* Nb3B4 (space group Immm), (011) top surface, current in that plane and perpendicular to [100], single crystal with fully diffuse surfaces: r2SCAN + a Boltzmann size-effect model (remark: not checked against measurements; its bulk resistivity comes from a calculation that missed its lab check) electrical resistivity as a 5 nm thin film at 295 K 23.3 μΩ cm, electrical resistivity as a 10 nm thin film at 295 K 17.4 μΩ cm, electrical resistivity as a 20 nm thin film at 295 K 14.2 μΩ cm